Calculated properties

When Li3ScBi2 in P-3m1 is calculated with HSE, the calculated energy gap is 0.0 eV.
We ran r²SCAN on ZrP2O6Cl2 in No. 164 and found that its calculated energy gap is 4.6 eV.